Simulation summary

Crystal; Space group; Method; Remark; Proportion of the equilibrium particle surface occupied by the dominant facet type [%]
Ti3V2Mn3; Immm; r2SCAN; 35% if the elements aren't told apart; 25
Li5Ni2CuN3; Amm2; r2SCAN; 86% if the elements aren't told apart; 58